Simulation summary

- Mg5SSe4 (R3m): SevenNet-l3i5+D3(BJ) (machine-learned potential) C44 12.94 GPa, VRH Poisson's ratio 0.360, vL (polycrystal) 4.749 km s⁻¹, transverse acoustic velocity vT in polycrystalline form 2.222 km s⁻¹, elastic Debye temperature θD 254.3 K
- CaMg2NBi (P4/mmm): PBEsol C44 53.11 GPa, VRH Poisson's ratio 0.194, vL (polycrystal) 5.078 km s⁻¹, transverse acoustic velocity vT in polycrystalline form 3.129 km s⁻¹, elastic Debye temperature θD 385.8 K
- Sr2Si3Al (P-6m2): MACE-MPA-0 (machine-learned potential) C44 33.59 GPa, VRH Poisson's ratio 0.267, vL (polycrystal) 5.288 km s⁻¹, transverse acoustic velocity vT in polycrystalline form 2.980 km s⁻¹, elastic Debye temperature θD 343.0 K
- titanium platinum lead silicide (Ti2Pt2PbSi) (R3m): PET-OMat-S (machine-learned potential) C44 54.37 GPa, VRH Poisson's ratio 0.324, vL (polycrystal) 4.498 km s⁻¹, transverse acoustic velocity vT in polycrystalline form 2.296 km s⁻¹, elastic Debye temperature θD 286.4 K
- C2 N3 Nb2 W3 (P-6m2): MACE-MPA-0 (machine-learned potential) C44 76.32 GPa, VRH Poisson's ratio 0.344, vL (polycrystal) 6.100 km s⁻¹, transverse acoustic velocity vT in polycrystalline form 2.975 km s⁻¹, elastic Debye temperature θD 455.2 K
- lithium magnesium nitride (Li4MgN2) (R-3m): PET-OMat-S (machine-learned potential) C44 25.70 GPa, VRH Poisson's ratio 0.262, vL (polycrystal) 7.912 km s⁻¹, transverse acoustic velocity vT in polycrystalline form 4.492 km s⁻¹, elastic Debye temperature θD 669.1 K
- lithium beryllium arsenide (LiBeAs) (P6_3/mmc): PET-OMat-S (machine-learned potential) C44 16.59 GPa, VRH Poisson's ratio 0.221, vL (polycrystal) 5.465 km s⁻¹, transverse acoustic velocity vT in polycrystalline form 3.269 km s⁻¹, elastic Debye temperature θD 429.8 K
- intermetallic TaNb2Bi3 (I4_1md): PBEsol C44 52.97 GPa, VRH Poisson's ratio 0.318, vL (polycrystal) 3.945 km s⁻¹, transverse acoustic velocity vT in polycrystalline form 2.038 km s⁻¹, elastic Debye temperature θD 241.1 K
- scandium silver fluoride (ScAgF4) (P4/mmm): SevenNet-0 (machine-learned potential) C44 9.76 GPa, VRH Poisson's ratio 0.368, vL (polycrystal) 5.017 km s⁻¹, transverse acoustic velocity vT in polycrystalline form 2.294 km s⁻¹, elastic Debye temperature θD 325.6 K
- copper titanium phosphide (CuTiP2) (P4/nmm): MACE-MPA-0 (machine-learned potential) C44 75.63 GPa, VRH Poisson's ratio 0.298, vL (polycrystal) 6.339 km s⁻¹, transverse acoustic velocity vT in polycrystalline form 3.401 km s⁻¹, elastic Debye temperature θD 479.5 K
- magnesium mercury telluride (MgHg2Te3) (I-4m2): PBEsol C44 17.76 GPa, VRH Poisson's ratio 0.353, vL (polycrystal) 2.946 km s⁻¹, transverse acoustic velocity vT in polycrystalline form 1.406 km s⁻¹, elastic Debye temperature θD 145.2 K
- intermetallic Cu2NiPt (P4/mmm): MACE-MPA-0 (machine-learned potential) C44 95.72 GPa, VRH Poisson's ratio 0.333, vL (polycrystal) 4.455 km s⁻¹, transverse acoustic velocity vT in polycrystalline form 2.230 km s⁻¹, elastic Debye temperature θD 319.2 K
- scandium aluminum silicide (ScAl2Si2) (P-3m1): PET-OMAD-S (machine-learned potential) C44 56.96 GPa, VRH Poisson's ratio 0.286, vL (polycrystal) 6.998 km s⁻¹, transverse acoustic velocity vT in polycrystalline form 3.829 km s⁻¹, elastic Debye temperature θD 484.3 K
- intermetallic IrGa2 (Fm-3m): PBEsol C44 34.75 GPa, VRH Poisson's ratio 0.413, vL (polycrystal) 4.171 km s⁻¹, transverse acoustic velocity vT in polycrystalline form 1.605 km s⁻¹, elastic Debye temperature θD 211.4 K
- intermetallic Ni2CuMg3 (P-3m1): PET-OMat-S (machine-learned potential) C44 27.19 GPa, VRH Poisson's ratio 0.340, vL (polycrystal) 5.051 km s⁻¹, transverse acoustic velocity vT in polycrystalline form 2.486 km s⁻¹, elastic Debye temperature θD 340.9 K
- Ge3 Hf4 Si1 Zr4 (I4mm): PET-MAD-S 1.6 (machine-learned potential) C44 49.39 GPa, VRH Poisson's ratio 0.329, vL (polycrystal) 4.311 km s⁻¹, transverse acoustic velocity vT in polycrystalline form 2.176 km s⁻¹, elastic Debye temperature θD 267.7 K